First-principles data

MgNi2Ga (P4/mmm) was studied in PBEsol, where its electronic DOS in a window of about ±0.4 eV centered on the Fermi energy equals 0.526 states/eV per atom.
NbWSe₂Te₂ (P3m1) was studied in r2SCAN (remark: doubtful: the average over energy may be far from the value at the Fermi level itself, and can even change the other way), where its electronic DOS in a window of about ±0.4 eV centered on the Fermi energy equals 0.443 states/eV per atom.
Within r2SCAN, V₉Nb₄ (R-3m) is found to have an electronic DOS in a window of about ±0.4 eV centered on the Fermi energy of 1.128 states/eV per atom.
TaPtSi (Pnma) ((001)-plane biaxial strain: -0.75%) was studied in PBEsol, where its electronic DOS in a window of about ±0.4 eV centered on the Fermi energy equals 0.521 states/eV per atom, its elastic strain energy equals 1.910 meV atom⁻¹ and its ⟨σ_∥⟩ (tension positive) equals -2.745 GPa.